DFT results

At the PBEsol level, BaSrGe (barium strontium germanide) (No. 216) shows an atomic volume of 38.9 Å³ per atom.
According to PBEsol, Ca2Pt3Si (R-3m) has an electronic DOS in a window of about ±0.2 eV centered on the Fermi energy of 0.465 states/eV per atom, a G_Hill of 58.57 GPa, an E_Hill of 153.9 GPa, a C11 of 250.0 GPa, a C12 of 81.63 GPa and a C13 of 85.55 GPa.
According to r2SCAN, BaCaBiAsO6 (No. 146) has a static dielectric constant κ of 33.2.
According to TM, Pb2ZnSSe2 (No. 164) has a computed band gap E_g of 0.00 eV.
According to PBEsol, AgTaCl6 (silver tantalum chloride) (No. 148) has a computed direct gap E_g,dir of 1.853 eV.
According to PBEsol, Cd4SeS2Te (No. 6) has a hole conductivity effective mass (directional harmonic mean) of 0.205 m_0, a G_Hill of 15.33 GPa, an E_Hill of 41.90 GPa, an ω_max(Γ) of the simulation cell of 270.2 1/cm, a mixing energy relative to Cd4Se3Te and Cd4S3Te in the Pm structure of -2.615 meV per atom and a Poisson's ratio (Hill) of 0.367.
At the PBEsol level, CdAl2GeN4 (No. 121) shows a CBM effective mass of 0.23 m_0.
At the PET-OMAD-S+D3(BJ) (machine-learned potential) level, Sc5AgS8 (scandium silver sulfide) (No. 216) shows a G_Hill of 14.95 GPa, an E_Hill of 42.16 GPa, a C11 of 88.87 GPa, a C12 of 73.26 GPa, a C44 of 23.05 GPa and a Poisson's ratio (Hill) of 0.410.
At the PBEsol level, Hf3Ni2Cu intermetallic (No. 123) shows a computed band gap E_g of 0.00 eV.
According to LDA, HfPt2Se3Te3 (No. 156) has an electronic DOS in a window of about ±0.2 eV centered on the Fermi energy of 0.280 states/eV per atom.
At the HSE06 level, CsKAuAs (cesium potassium gold arsenide) (No. 40) (lattice fixed to that of RbKAuAs) shows a frequency of the lowest Γ-point optical mode (negative values denote imaginary frequencies) of 43.32 1/cm.
According to PBEsol, KC2N2Br (C2/m) has a mean electronic dielectric constant ε_∞ of 2.405 and an orientationally averaged refractive index in the long-wavelength limit of 1.551.
According to r2SCAN+D3(BJ), LuGaAl2O6 (R3m) has a CBM effective mass of 0.41 m_0.
At the TASK level, CeAu2Al (Fm-3m) shows an electronic DOS in a window of about ±0.2 eV centered on the Fermi energy of 0.837 states/eV per atom, a spin polarization near the Fermi level of 49.86 % and a maximum atom-resolved spin moment of 0.707 μB.
At the optPBE-vdW level, In3GaS4Te2 (No. 8) shows a heat of formation of -0.57 eV atom⁻¹.
At the PET-OMAD-S (machine-learned potential) level, Zr4V2CN5 (No. 156) shows an atomic volume of 10.7 Å³ per atom.
According to PBEsol, TlAlMo2O8 (thallium aluminum molybdenum oxide) (No. 164) has a heat of formation of -2.11 eV atom⁻¹.
At the PBEsol level, TaRu2Co intermetallic (No. 123) shows a ρ_0λ averaged over transport directions of 5.822 10⁻¹⁶ Ω m², a basal-plane ρλ of 5.747 10⁻¹⁶ Ω m², an out-of-plane (c-axis) ρλ product of 5.977 10⁻¹⁶ Ω m², a Poisson's ratio (Hill) of 0.295, a v_L (polycrystal) of 5.919 km s⁻¹ and a shear sound speed (polycrystalline) of 3.190 km s⁻¹.
According to r2SCAN, Ba2InO3Br (No. 129) has an atomic volume of 20.2 Å³ per atom.
According to r2SCAN, RuPdP (ruthenium palladium phosphide) (No. 216) has a C44 of 53.80 GPa, a Poisson's ratio (Hill) of 0.330, a v_L (polycrystal) of 6.090 km s⁻¹, a shear sound speed (polycrystalline) of 3.071 km s⁻¹ and a Debye temperature from elastic constants of 422.0 K.
At the HSE06 level, CaMgInZn3 intermetallic (No. 139) (remark: doubtful) shows an electronic DOS in a window of about ±0.4 eV centered on the Fermi energy of 0.270 states/eV per atom.
At the HSE06 level, InGa3P4 (indium gallium phosphide) (No. 6) shows a computed direct gap E_g,dir of 1.833 eV.
According to PBEsol, Cu2HgSnSe2Te2 (Fmm2) has a shear sound speed (polycrystalline) of 1.715 km s⁻¹ and a Debye temperature from elastic constants of 191.7 K.
According to r2SCAN, SrPbF6 (strontium lead fluoride) (No. 149) has a heat of formation of -2.91 eV atom⁻¹.
When unstrained ZnTa2O6 (Pbcn) is measured, the band gap is 4.36 eV. At the TASK level, ZnTa2O6 (P42/mnm) (+3% uniaxial strain along [001], other dimensions held) shows a computed direct gap E_g,dir of 3.913 eV.
At the DD-RSH-CAM level, Al3BN4 (No. 215) (ε_biax = -0.5% in the (110) plane) shows a computed direct gap E_g,dir of 5.542 eV.
According to PET-OMat-S (machine-learned potential), MoCoRh5Al (Pmmm) has a frequency of the lowest Γ-point optical mode (negative values denote imaginary frequencies) of 117.8 1/cm.
According to r2SCAN, In3Ga2As4Sb (No. 160) (pressure: 1.5 GPa) has a frequency of the lowest Γ-point optical mode (negative values denote imaginary frequencies) of 28.06 1/cm.
According to WC, B2NP (No. 156) (ε_biax = +1.5% in the (11-20) plane) has an atomic volume of 9.0 Å³ per atom.
According to PET-MAD-S 1.6 (machine-learned potential), BeAgAuGeS4 (I-4) (remark: without LO-TO splitting) has a maximum zone-center phonon frequency (no LO-TO splitting) of 558 1/cm.
At the HISS level, WIr2Ni (I4/mmm) shows an electronic DOS in a window of about ±0.2 eV centered on the Fermi energy of 0.437 states/eV per atom and a Fermi velocity averaged over the Fermi surface of 5.731 10⁵ m/s.
At the r2SCAN level, Cs3SeO4H (No. 215) shows a unit cell dimension a of 6.112 Å, a crystallographic density D_x of 3.948 g/cm³ and an average distance from each atom to its closest neighbor of 2.276 Å.